With r²SCAN, we obtain for KNaCuF$_{6}$ in No. 149 a quadrupole coupling size (Na) of 2.74 MHz, a highest NQR line (Na) of 1.37 MHz, a field gradient Vzz (Cu) of 14.6 ×10²¹ V/m², a field gradient's asymmetry (Cu) of 0.03, a quadrupole coupling size (Cu) of 77.5 MHz and a highest NQR line (Cu) of 38.7 MHz.

With HSE, we obtain for CsMgPdCl$_{6}$ in No. 5 a computed band gap of 1.8 eV.

With r²SCAN, we obtain for ZrPd$_{2}$Si$_{2}$ in No. 36 a shear modulus of 68.5 GPa, a Young's modulus of 181 GPa, a Poisson ratio of 0.32, a density of 7.56 g/cm³, a hydrostatic bulk modulus of 171 GPa and a universal anisotropy index of 0.15.

Calculations on Sr$_{2}$Zn$_{2}$In in No. 65 with r²SCAN yield a plasma frequency of 4.74 eV, a rms Fermi velocity of 7.04 ×10⁵ m/s, a resistivity times mean free path of 16.2 ×10⁻¹⁶ Ω m², a lowest plasma frequency of 2.81 eV, a highest plasma frequency of 5.46 eV and a resistivity times mean free path along best axis of 12.1 ×10⁻¹⁶ Ω m².

Calculations on CaTiS$_{3}$ (calcium titanium sulfide) in No. 1 with r²SCAN yield a r2SCAN gap without the coupling of 1.12 eV.

Calculations on Hf2RhPd in C2/m with r²SCAN yield an interband ε2 (0.5 eV) of 61, an interband ε2 (0.75 eV) of 44, an interband ε2 (1 eV) of 36, an interband ε2 (1.25 eV) of 28, an interband ε2 (1.5 eV) of 23 and an interband ε2 (2 eV) of 19.

With r²SCAN, we obtain for scandium tantalum iridium antimonide (ScTaIr2Sb2) in Pmn21 a r2SCAN gap without the coupling of 0.86 eV.

With r2SCAN+rVV10, we obtain for K$_{2}$Rh$_{2}$NpSe$_{6}$ in No. 12 a distance to the next valence band of its spin of 0.06 eV.

Calculations on Y$_{2}$Pt$_{2}$Ge in No. 15 with r²SCAN yield a computed band gap of 0.0 eV.

With r2SCAN+U, we obtain for KCeCr2O8 in P-3m1 an electron density of states mass of 4.3 m_e, an effective density of conduction states at 300 K of 2.3e+20 per cm³, a distance to the next conduction band of its spin of 0.00 eV, a distance to the conduction bottom of the other spin of 0.03 eV, a hole density of states mass of 28 m_e and an effective density of valence states at 300 K of 3.7e+21 per cm³.

Calculations on La$_{2}$Pd$_{4}$Pt$_{2}$P in No. 139 with r²SCAN yield a states at Fermi level with spin-orbit coupling of 0.29 per eV per atom.

Calculations on Sc$_{6}$Ru$_{7}$Al$_{16}$ in No. 225 with r²SCAN yield a colour CIELAB (L*) of 76, a colour CIELAB (a*) of -2, a colour CIELAB (b*) of 7 and a colour CIELAB (C*) of 8.